DFT results

DFT (r2SCAN) run on Sr₂HfSnO₆ [P4/mmm] finished: electron band mass = 0.33 m_e
PBE+D3(BJ) run on Li₂PbGeS₄ [I4̄], ε_biax = -3% in the (001) plane, all other strains zero finished: electron band mass = 0.83 m_e